DFT results

When ordered Ba1.5Sr1.5Ga2 in Amm2, #38 is calculated with DFT-r2SCAN, the crystallographic density Dx is 4.27 g/cm^3.

We ran r2SCAN+rVV10 shifted to the HSE06 gap on YTeBr in Pmmn, #59 and found that its computed onset–gap separation (E_onset − E_gap) is 0.81 eV, its direct absorption edge (α = 10 μm⁻¹) is 3.05 eV, its direct contribution to the absorption coefficient at 589 nm is 0.00 per μm and its limiting efficiency of a 0.5-micrometre-thick solar cell based on the direct absorption spectrum is 5.3 %.

When K3VO3Se in P21/m, #11 is calculated with DFT-r2SCAN, the computed direct band gap is 3.13 eV.

We ran DFT-HSE06 on RbMgInAs2 in C2/m, #12 and found that its computed direct band gap is 1.30 eV and its computed band gap including spin-orbit coupling is 1.23 eV.

When LaAgZn in C2/m is calculated with DFT-r2SCAN, the elastic stiffness constant C11 is 77.0 GPa, the elastic stiffness constant C12 is 45.5 GPa, the elastic stiffness constant C13 is 46.5 GPa, the elastic stiffness constant C22 is 108 GPa, the elastic stiffness constant C23 is 51.1 GPa and the elastic stiffness constant C33 is 65.9 GPa.

When BaYAu2Sb2 in P-3m1 is calculated with r2SCAN+rVV10, the Ba 5d partial density of states at the Fermi level per eV per Ba atom is 0.71, the Y 4d partial density of states at the Fermi level per eV per Y atom is 1.18, the Au 5d partial density of states at the Fermi level per eV per Au atom is 0.050, the Sb 5s partial density of states at the Fermi level per eV per Sb atom is 0.009 and the Sb 5p partial density of states at the Fermi level per eV per Sb atom is 0.20.

When KSbO3 (potassium metaantimonate) in Fd-3m, #227 is calculated with DFT-r2SCAN, the B/G is 1.59, the vl is 7.10 km s⁻¹, the vt is 4.16 km s⁻¹, the mean sound velocity vm is 4.61 km s⁻¹, the ΘD is 563 K and the minimum lattice contribution to the thermal conductivity is 1.4 W/(m K).

We ran r2SCAN+rVV10 on Ba2InAsTe5 in Cmc21 and found that its average electron effective mass is 0.46 m_e.

We ran r2SCAN+rVV10 on C24H32N2O4 in P-1, #2 and found that its Vzz(N) is -7.91 ×10²¹ V/m², its asymmetry parameter η of the N EFG tensor is 0.04, its N quadrupolar coupling magnitude is 3.91 MHz and its maximum nitrogen nuclear quadrupole resonance (NQR) frequency is 2.97 MHz.

We ran r2SCAN+U on Cu2Fe3Sb(PO4)6 in P1 and found that its valence band edge splitting ΔEv between spin channels is 0.02 eV and its onset of opposite-spin states above the bottom of the conduction band is 0.55 eV.

When Ba2MgPd4Sn3 in P-4m2, #115 is calculated with DFT-r2SCAN, the number of electrons in occupied 5p states per Sn atom is 3.1 and the Sn 5p-band center vs. EF (occupied states) is -2.48 eV.

When PuSbCl6 in R-3 is calculated with DFT-HSE06, the computed bandgap is 2.9 eV.